non-crystalline InGaZnO4 formed by cooling at 3 kelvin per picosecond, nearest metal to an H on metal at an O vacancy holding two H (charge +2) | r2SCAN ΔSCF (remark: not checked against measurements; a learned potential made the glass; without the cell's charged background, about 0.2 eV higher per unit of positive charge; some sites include a lasting rearrangement of the glass) | core-level Ga 2p binding-energy shift (relative to its element's mean in the defect-free film, mean over 5 sites where that is Ga): 0.22 eV | core-level Ga 2p binding-energy shift (relative to its element's mean in the defect-free film, lowest of 5 sites where that is Ga): -0.05 eV | core-level Ga 2p binding-energy shift (relative to its element's mean in the defect-free film, highest of 5 sites where that is Ga): 0.45 eV